Calculated properties

When cubic TiCuAuAl in F-43m is calculated with r²SCAN, the states at Fermi level with spin-orbit coupling is 0.45 per eV per atom.
We ran r2SCAN+rVV10 on monoclinic RbPb2BiCl8 in P2/m and found that its nearest neighbours (Bi–Cl) is 2.71 Å, its nearest neighbours (Pb–Cl) is 2.81 Å and its nearest neighbours (Rb–Cl) is 3.14 Å.
When rhombohedral Ag3MnF8 in R-3 is calculated with r2SCAN+U (remark: metallic, and in good metals electrons carry most of the heat), the bulk over shear modulus is 5.06, the longitudinal sound speed is 3.91 km/s, the transverse sound speed is 1.54 km/s, the mean sound speed is 1.75 km/s, the Debye temperature is 219 K and the minimum lattice thermal conductivity is 0.69 W/(m K).
We ran r²SCAN on triclinic U2NpPuS4 in P-1 and found that its volume is 22 Å³ per atom.
We ran r²SCAN on hexagonal TaNbGaC in P63mc and found that its colour CIELAB (L*) is 74, its colour CIELAB (a*) is 1, its colour CIELAB (b*) is -2 and its colour CIELAB (C*) is 2.
We ran HSE on CaMgSe2 in R-3m and found that its theoretical least direct gap is 3.61 eV, its theoretical band gap with spin-orbit coupling is 3.25 eV and its theoretical least direct gap with spin-orbit coupling is 3.50 eV.
When monoclinic NaPu(HF2)2F2 in P21/c is calculated with r2SCAN+U, the electrons per atom (filled shells, Pu 6d) is 0.9, the band centre from the valence band top (filled shells, Pu 6d) is -6.02 eV, the electrons per atom (filled shells, Pu 5f) is 5.2, the band centre from the valence band top (filled shells, Pu 5f) is -0.62 eV, the electrons per atom (filled shells, H 1s) is 0.3 and the band centre from the valence band top (filled shells, H 1s) is -9.64 eV.
When AgTi4S8 in R-3m is calculated with r²SCAN, the width of hyperbolic range is 0.26 eV and the mean interband ε2 from 800 to 2500 nm is 5.4.